{"compound": "gas-phase ion-pair formation e⁻ + SeCl(OSiMe3) → Se(OSiMe3)⁺ + Cl⁻ + e⁻", "method": "CCSD(T)//ωB97X-D3(BJ)", "remark": "not checked against measurements", "0 K thermochemical limit for the reaction [eV]": 7.19}
{"compound": "the gas-phase dissociative electron attachment e⁻ + TiH(iPr)3 → Ti(iPr)3⁻ (rearranged) + H", "method": "B2GP-PLYP-D3(BJ)//ωB97X-D3(BJ)", "remark": "not checked against measurements", "0 K thermochemical limit for the reaction [eV]": 2.53}
{"compound": "gas-phase ion-pair formation e⁻ + Co(CO)2(NO)(NMe3) → Co(CO)2(NO)⁻ + NMe3⁺ + e⁻", "method": "ωB97M-V//ωB97X-D3(BJ)", "remark": "not checked against measurements; spin-contaminated", "0 K thermochemical limit for the reaction [eV]": 7.26}
{"compound": "gas-phase dissociative ionization e⁻ + IrCp(vtms)(CO) → IrCp(vtms) + CO⁺ + 2 e⁻", "system": "vtms: vinyltrimethylsilane", "method": "ωB97M-V//ωB97X-D3(BJ)", "remark": "not checked against measurements", "0 K thermochemical limit for the reaction [eV]": 16.28}
{"compound": "gas-phase ion-pair formation e⁻ + Ti(NMe2)(OH)3 → Ti(OH)3⁻ + NMe2⁺ (rearranged) + e⁻", "method": "CCSD(T)//ωB97X-D3(BJ)", "remark": "not checked against measurements", "0 K thermochemical limit for the reaction [eV]": 8.65}
{"compound": "gas-phase dissociative electron attachment e⁻ + BCl3(NMe3) → BCl2(NMe3) + Cl⁻", "method": "CCSD(T)//ωB97X-D3(BJ)", "remark": "not checked against measurements", "0 K thermochemical limit for the reaction [eV]": 1.43}
{"compound": "gas-phase dissociative ionization e⁻ + PtHMe(cod) → PtMe(cod)⁺ + H + 2 e⁻", "system": "cod: 1,5-cyclooctadiene", "method": "PBE0-D3(BJ)//ωB97X-D3(BJ)", "remark": "not checked against measurements", "0 K thermochemical limit for the reaction [eV]": 9.24}
{"compound": "gas-phase ion-pair formation e⁻ + Cu(acac)(PMe3) → Cu(PMe3)⁺ + acac⁻ + e⁻", "system": "acac: acetylacetonato", "method": "PBE0-D3(BJ)//ωB97X-D3(BJ)", "remark": "not checked against measurements", "0 K thermochemical limit for the reaction [eV]": 6.66}
{"compound": "gas-phase dissociative ionization e⁻ + GeMe3(NiPr2) → GeMe2(NiPr2) + CH3⁺ + 2 e⁻", "method": "r²SCAN-D4//ωB97X-D3(BJ)", "remark": "not checked against measurements", "0 K thermochemical limit for the reaction [eV]": 13.09}
{"compound": "gas-phase dissociative ionization e⁻ + TeMe(NHtBu) → Te(NHtBu)⁺ + CH3 + 2 e⁻", "method": "PBE0-D3(BJ)//ωB97X-D3(BJ)", "remark": "not checked against measurements; a ground state's spin is unsure", "0 K thermochemical limit for the reaction [eV]": 9.57}
{"compound": "the gas-phase dissociative ionization e⁻ + P(NEtMe)2(OH) → P(NEtMe)(OH) + NEtMe⁺ (rearranged) + 2 e⁻", "method": "ωB97M-V//ωB97X-D3(BJ)", "remark": "not checked against measurements", "0 K thermochemical limit for the reaction [eV]": 8.27}
{"compound": "gas-phase dissociative electron attachment e⁻ + Zr(NMe2)3(OSiH3) → Zr(NMe2)2(OSiH3)⁻ + NMe2", "method": "ωB97M-V//ωB97X-D3(BJ)", "remark": "not checked against measurements", "0 K thermochemical limit for the reaction [eV]": 3.48}
{"compound": "the gas-phase ion-pair formation e⁻ + MgCp(CF3) → Mg(CF3)⁺ + Cp⁻ + e⁻", "method": "B2GP-PLYP-D3(BJ)//ωB97X-D3(BJ)", "remark": "not checked against measurements", "0 K thermochemical limit for the reaction [eV]": 9.37}
{"compound": "the gas-phase dissociative electron attachment e⁻ + BMe2(SiMe3) → BMe2⁻ + SiMe3", "method": "PBE0-D3(BJ)//ωB97X-D3(BJ)", "remark": "not checked against measurements", "0 K thermochemical limit for the reaction [eV]": 3.59}
{"compound": "the gas-phase ion-pair formation e⁻ + Cr(CO)5(NH3) → Cr(CO)5⁻ + NH3⁺ + e⁻", "method": "r²SCAN-D4//ωB97X-D3(BJ)", "remark": "not checked against measurements", "0 K thermochemical limit for the reaction [eV]": 8.80}
{"compound": "gas-phase dissociative electron attachment e⁻ + ScPhCl2 → ScPhCl + Cl⁻", "method": "PBE0-D3(BJ)//ωB97X-D3(BJ)", "remark": "not checked against measurements", "0 K thermochemical limit for the reaction [eV]": 1.70}
{"compound": "gas-phase dissociative ionization e⁻ + AlCl2(hmds) → AlCl(hmds)⁺ (rearranged) + Cl + 2 e⁻", "system": "hmds: bis(trimethylsilyl)amido", "method": "B2GP-PLYP-D3(BJ)//ωB97X-D3(BJ)", "remark": "not checked against measurements", "0 K thermochemical limit for the reaction [eV]": 11.04}
{"compound": "gas-phase ion-pair formation e⁻ + CrO2H(OiPr) → CrO2(OiPr)⁺ (rearranged) + H⁻ + e⁻", "method": "CCSD(T)//ωB97X-D3(BJ)", "remark": "not checked against measurements; some of this molecule's thresholds have a large triples correction", "0 K thermochemical limit for the reaction [eV]": 9.83}
{"compound": "gas-phase dissociative electron attachment e⁻ + Mg(EtCp)(OH) → Mg(EtCp) + OH⁻", "method": "B2GP-PLYP-D3(BJ)//ωB97X-D3(BJ)", "remark": "not checked against measurements", "0 K thermochemical limit for the reaction [eV]": 2.92}
{"compound": "gas-phase dissociative electron attachment e⁻ + Ta(NtBu)(OH) → Ta(NtBu)⁻ + OH", "method": "CCSD(T)//ωB97X-D3(BJ)", "remark": "not checked against measurements; spin-contaminated", "0 K thermochemical limit for the reaction [eV]": 4.63}
{"compound": "gas-phase dissociative ionization e⁻ + Ti(GeH3)(NMe2)3 → Ti(GeH3)(NMe2)2 + NMe2⁺ (rearranged) + 2 e⁻", "method": "r²SCAN-D4//ωB97X-D3(BJ)", "remark": "not checked against measurements", "0 K thermochemical limit for the reaction [eV]": 9.55}
{"compound": "gas-phase dissociative ionization e⁻ + W(O)Et4 → WEt4 + O⁺ + 2 e⁻", "method": "r²SCAN-D4//ωB97X-D3(BJ)", "remark": "not checked against measurements", "0 K thermochemical limit for the reaction [eV]": 20.27}
{"compound": "gas-phase dissociative ionization e⁻ + Co(C2Me2)(CO)2(NO) → Co(C2Me2)(CO)(NO) + CO⁺ + 2 e⁻", "system": "C2Me2: 2-butyne", "method": "B2GP-PLYP-D3(BJ)//ωB97X-D3(BJ)", "remark": "not checked against measurements", "0 K thermochemical limit for the reaction [eV]": 15.00}
{"compound": "the gas-phase dissociative ionization e⁻ + P(SiMe3)Cl2 → PCl2 + SiMe3⁺ + 2 e⁻", "method": "CCSD(T)//ωB97X-D3(BJ)", "remark": "not checked against measurements", "0 K thermochemical limit for the reaction [eV]": 9.19}
{"compound": "gas-phase ion-pair formation e⁻ + NbCl5(PMe3) → NbCl5⁻ + PMe3⁺ + e⁻", "method": "r²SCAN-D4//ωB97X-D3(BJ)", "remark": "not checked against measurements", "0 K thermochemical limit for the reaction [eV]": 5.83}
{"compound": "gas-phase dissociative ionization e⁻ + Sc(NH2)(OiPr)2 → Sc(OiPr)2⁺ + NH2 + 2 e⁻", "method": "r²SCAN-D4//ωB97X-D3(BJ)", "remark": "not checked against measurements", "0 K thermochemical limit for the reaction [eV]": 9.48}
{"compound": "the gas-phase dissociative electron attachment e⁻ + PMe2(NiPr2) → PMe2⁻ + NiPr2", "method": "B2GP-PLYP-D3(BJ)//ωB97X-D3(BJ)", "remark": "not checked against measurements", "0 K thermochemical limit for the reaction [eV]": 2.38}
{"compound": "gas-phase reaction e + ScCl₂(NiPr₂) → ScCl(NiPr₂) + Cl⁺ + 2e", "method": "PBE0-D3(BJ)//ωB97X-D3(BJ)", "remark": "not checked against measurements", "0 K thermochemical limit for the reaction [eV]": 18.29}
{"compound": "gas-phase dissociative ionization e⁻ + In(NH2)(NHtBu)2 → In(NH2)(NHtBu) + NHtBu⁺ (rearranged) + 2 e⁻", "method": "r²SCAN-D4//ωB97X-D3(BJ)", "remark": "not checked against measurements", "0 K thermochemical limit for the reaction [eV]": 7.53}
{"compound": "gas-phase dissociative ionization e⁻ + CrO2(OH)(OtBu) → CrO2(OtBu) + OH⁺ + 2 e⁻", "method": "ωB97M-V//ωB97X-D3(BJ)", "remark": "not checked against measurements; the double hybrid and the other functionals disagree", "0 K thermochemical limit for the reaction [eV]": 16.18}
{"compound": "gas-phase dissociative ionization e⁻ + Mn(OH)(Me-amd) → Mn(Me-amd)⁺ + OH + 2 e⁻", "system": "Me-amd: N,N'-dimethylacetamidinato", "method": "B2GP-PLYP-D3(BJ)//ωB97X-D3(BJ)", "remark": "not checked against measurements", "0 K thermochemical limit for the reaction [eV]": 10.35}
{"compound": "gas-phase dissociative electron attachment e⁻ + Co(CO)2(NO)(py) → Co(CO)2(py) + NO⁻", "system": "py: pyridine", "method": "ωB97M-V//ωB97X-D3(BJ)", "remark": "not checked against measurements; spin-contaminated", "0 K thermochemical limit for the reaction [eV]": 1.66}